We ran r²SCAN+U on orthorhombic NdFeO₃ (001) (outermost layer 2 O, subsurface O, from the bulk band edges) (remark: 4f levels left out) and found that its electron affinity is 3.17 eV.
When La₅O₂NS₄ (001) in C2/m, no. 12 (outermost layer a half-occupied layer of S, subsurface LaS, from the bulk band edges) is calculated with HSE06, the electron affinity is 3.32 eV.